Computed values

Within r2SCAN meta-GGA, Rb2Sr2(CO3)3 in I213 is found to have an electron density of states mass of 0.68 m_e, an effective density of conduction states at 300 K of 1.4e+19 per cm³, a distance to the next conduction band of 0.61 eV, a hole mass of 14 m_e, a hole density of states mass of 15 m_e and an effective density of valence states at 300 K of 1.5e+21 per cm³.
the Sc-Ni-Pd-Sn compound Sc<sub>3</sub>NiPd<sub>2</sub>Sn<sub>3</sub> in P-62m, hexagonal was studied in r2SCAN meta-GGA, where its quadrupole coupling size (Ni) equals 12.7 MHz, its highest NQR line (Ni) equals 6.37 MHz, its field gradient Vzz (Pd) equals 6.15 ×10²¹ V/m², its field gradient's asymmetry (Pd) equals 0.00, its quadrupole coupling size (Pd) equals 98.2 MHz and its highest NQR line (Pd) equals 29.5 MHz.
LiTaO<sub>2</sub> (lithium tantalum oxide) in P6<sub>3</sub>/mmc, hexagonal was studied in r2SCAN meta-GGA, where its bulk modulus equals 176 GPa.
the Mo-Fe-Rh-Pt compound MoFeRhPt in I-4m2, tetragonal was studied in r2SCAN meta-GGA, where its sizes of spin moments (with spin-orbit coupling, Mo) equals 0.56 μB, its sizes of spin moments (with spin-orbit coupling, Fe) equals 3.06 μB and its net spin moment (with spin-orbit coupling) equals 2.49 μB per formula unit.